Calculated properties

## lone Ni atom on a substrate-free pristine GaS single layer, at the top of the penetration barrier
r²SCAN+rVV10 results
energy required to deform the sheet: 0.52 eV